{"formula": "Ca2AuCu3Ge4", "sg": "P-4m2", "case": "Pt substituting for Au, 1 in 4", "xc": "GGA-PBEsol", "substitutional energy [eV]": -0.80}
{"formula": "RuIn2", "sg": "P4/mmm", "case": "Mg_In, 1 in 16", "xc": "PET-MAD-S 1.6 (machine-learned potential)", "substitutional energy [eV]": 0.20}
{"formula": "ordered Mg0.625Zn0.375O", "sg": "P2/m", "case": "Ca_Mg (site 2 of 3), 1 in 10", "xc": "PET-OMat-S (machine-learned potential)", "substitutional energy [eV]": 0.14}
{"formula": "A15 V3Sb", "case": "In_Sb, 1 in 8", "xc": "PET-OMAD-S (machine-learned potential)", "substitutional energy [eV]": 1.48}
{"formula": "1T-NbSe2", "sg": "P-3m1", "case": "Zn substituting for Nb, 1 in 9", "xc": "HSE", "remark": "doubtful: it includes the strain energy of another functional's geometry", "substitutional energy [eV]": 2.32}
{"formula": "thortveitite-type scandium digermanate", "case": "W_Ge, 1 in 6", "xc": "GGA-PBEsol", "remark": "doubtful: two programs disagree under PBEsol", "substitutional energy [eV]": 1.49}
{"formula": "CuAl2-type iron digermanide", "case": "Sn_Ge, 1 in 16", "xc": "LDA", "remark": "doubtful: it includes the strain energy of another functional's geometry", "substitutional energy [eV]": 0.70}
{"formula": "beta-silver aluminium oxide", "case": "S_O (3-fold site), 1 in 16", "xc": "HSE", "remark": "doubtful: two programs disagree under PBEsol", "substitutional energy [eV]": 2.52}
{"formula": "ordered Cd0.625Zn0.375Se0.75Te0.25", "sg": "R3m", "case": "Mg_Zn (site 1 of 3), 1 in 9", "xc": "LDA", "remark": "doubtful: it includes the strain energy of another functional's geometry", "substitutional energy [eV]": -1.52}
{"formula": "GeSb2Se2Te2", "sg": "Cm", "case": "I_Te (next to 3 Ge and 3 Sb), 1 in 12", "xc": "HSE", "remark": "doubtful: it includes the strain energy of another functional's geometry", "substitutional energy [eV]": 0.55}
{"formula": "La2Rh3Zn", "sg": "R-3m", "case": "Cu_Zn, 1 in 4", "xc": "PET-MAD-S 1.6 (machine-learned potential)", "substitutional energy [eV]": 0.66}
{"formula": "L12 TiPt3", "sg": "Pm-3m", "case": "Pb substituting for Pt, 1 in 24", "xc": "BEEF-vdW", "remark": "doubtful: it includes the strain energy of another functional's geometry", "substitutional energy [eV]": 3.27}
{"formula": "PdCuF6", "sg": "R-3", "case": "Ni_Cu, 1 in 4", "xc": "vdW-DF-C09", "remark": "doubtful: it includes the strain energy of another functional's geometry", "substitutional energy [eV]": -1.06}
{"formula": "ordered Cd0.5Zn0.5Te", "sg": "P1", "case": "Al_Zn (site 1 of 3), 1 in 6", "xc": "PET-OMat-S (machine-learned potential)", "substitutional energy [eV]": 0.55}
{"formula": "Li2MgGeTe4", "sg": "I-4", "case": "Br_Te, 1 in 16", "xc": "PET-OMat-S (machine-learned potential)", "substitutional energy [eV]": -0.81}
{"formula": "hcp metallic silver", "sg": "P63/mmc", "case": "Hf_Ag, 1 in 36", "xc": "r2SCAN+SOC", "remark": "doubtful: it includes the strain energy of another functional's geometry", "substitutional energy [eV]": 0.53}